First-principles data

Y2Sb (yttrium antimonide), (001)-oriented slab, thickness ≈ 8 Å, Lu substituted for the outermost Y by HSE12s => work function 2.63 eV
(11-20) Sc4GaC2Bi surface [P-6m2], 5.0 Å slab by DFT (r2SCAN) => work function 3.51 eV
BaNbRhAs2 (barium niobium rhodium arsenide) [I-4m2], (100) surface, 12.2 Å slab by hybrid DFT (HSE06) => work function 3.97 eV
LiRuO3 (lithium ruthenium oxide) [Pnma], (001) surface, 7.5 Å slab by DFT (r2SCAN) => work function 5.84 eV
Au2Al [I41/amd], (001) surface, 22.8 Å film by v2-sregTM (remark: doubtful) => work function 4.61 eV
(11-20) theta-tantalum nitride surface, 8.8 Å slab by r2SCAN+rVV10 => work function 4.67 eV [measured: TaN (phase not stated): work function 4.3 eV (film, approximate, gate metal)]
MgCu5 intermetallic [C2/m], (100) surface, 11.6 Å slab by hybrid DFT (HSE06) => work function 4.15 eV
Sc3AuAl2 [P4/mmm], (110) surface, 9.6 Å film by HLE17 => work function 4.04 eV
(001) chromium surface [Pm-3n], 12.9 Å slab by DFT (LDA) => work function 5.08 eV [measured: Cr (phase not stated): work function 4.5 eV (clean surface in vacuum)]
Ni3ZnAl2 intermetallic [P4/mmm], (110) surface, 4.1 Å slab by DFT (r2SCAN) => work function 4.69 eV
BaMnP (barium manganese phosphide) [P4/nmm], (100) surface, 7.5 Å slab by DFT (r2SCAN) => work function 2.88 eV
PdAuAg4 intermetallic [C2/m], (100) surface, 4.3 Å slab by DFT-PBEsol (remark: doubtful) => work function 4.42 eV
Pt2Sn3 intermetallic [R-3c], (10-11) surface, 11.1 Å slab by DFT-PBEsol => work function 4.44 eV
(0001) iridium surface [P6_3/mmc], 15.5 Å slab by DFT (r2SCAN) => work function 5.61 eV [measured: Ir (Fm-3m): work function 5.67 eV (one particular crystal face)]
CrGe2 (chromium germanide) [Pnma], (001) surface, 16.3 Å slab by DFT-PBEsol => work function 3.95 eV
La2NiAgZn intermetallic [P2_1/m], (010) surface, 9.0 Å slab by mBEEF => work function 3.20 eV
NbW2Mo intermetallic [Fm-3m], (110) surface, 11.2 Å slab by hybrid DFT (HSE06) => work function 4.69 eV
molybdenum disilicide, (101)-oriented slab, thickness ≈ 12 Å, As substituted for the outermost Si by DFT-PBEsol => work function 4.74 eV
In2AlN3 (indium aluminum nitride) [P-3m1], (11-20) surface, 9.4 Å slab by DFT-PBEsol => work function 4.55 eV
Mg6InGa5 intermetallic [C2/m], (010) surface, 12.9 Å slab by HSEsol => work function 3.89 eV
LaScPd2Ga2 intermetallic [P-3m1], (10-10) surface, 3.8 Å slab by DFT (r2SCAN) => work function 4.14 eV
MoPtNi2 intermetallic [I4/mmm], (100) surface, 9.3 Å slab by mBEEF => work function 4.92 eV
Pt3Al2 intermetallic [P6_3/mmc], (0001) surface, 19.4 Å slab by DFT-PBEsol => work function 4.92 eV
VAu3 [P4/nmm], (100) surface, 7.8 Å film by r2SCAN+SOC => work function 4.70 eV
BaMgZnGa2 intermetallic [I-4m2], (100) surface, 4.5 Å slab by DFT (LDA) => work function 2.20 eV
VMo intermetallic [Pmmn], (010) surface, 13.0 Å slab by hybrid DFT (HSE06) => work function 4.76 eV
HfMoGe (hafnium molybdenum germanide) [Pnma], (100) surface, 7.0 Å slab by DFT (r2SCAN) => work function 3.13 eV
MoFe2Pt3 intermetallic [P4/mmm], (110) surface, 7.6 Å slab by WC => work function 4.77 eV
MgPdGa intermetallic, (10-10)-oriented slab, ≈8-Å-thick layer with the outermost Ga substituted by In, indices in the ordered crystal's lattice basis by HISS (remark: doubtful) => work function 4.28 eV
EuRu2As2 (europium ruthenium arsenide) [I4/mmm], (101) surface, 11.6 Å slab by hybrid DFT (HSE06) => work function 4.74 eV
Ti5Rh4Pt intermetallic [P4/mmm], (101) surface, 8.6 Å slab by hybrid DFT (HSE06) => work function 3.64 eV
(100) Al2CuAsSe2 surface [I-4m2], 9.9 Å slab by PBEsol+D3(BJ) => work function 4.47 eV